Simulation summary

Task: estimate the B3LYP-D4/C-PCM with no outer waters result for aqueous-phase [ZrF₄(H₂O)₄] (dodecahedral ligand environment, total spin 0).
Answer: internuclear distance between the most positively charged H and the O bonded to it 0.971 Å, zero point energy E_ZP 279.5 kJ/mol and coordination number of zirconium 8